Computed values

| Formula | Symmetry | System | Functional | Remark | Result |
|---|---|---|---|---|---|
| TiTe (titanium telluride) | P4/nmm, No. 129 | Vac_Te^{0} center, 32-atom cell | r2SCAN+D3(BJ) | - | average outward relaxation of the first-neighbor shell around the defect -0.029 Å; maximum host-atom displacement 0.110 Å |
| (010)-oriented Ba3SiI2 surface | Fddd, No. 70 | 10.4 Å film | r2SCAN | - | calculated bandgap 0.5 eV |
| SrRhSn | P4/nmm | (100) surface, 11.2 Å film | PET-OMAD-S (machine-learned potential) | - | surface energy γ 0.7 J/m^2 |
| Ga3Bi intermetallic | P6_3/mmc, No. 194 | Sb_Bi center, 1 in 6 | PBEsol | doubtful | electronic density of states near the Fermi level (within about 0.4 eV) 0.423 states/eV per atom |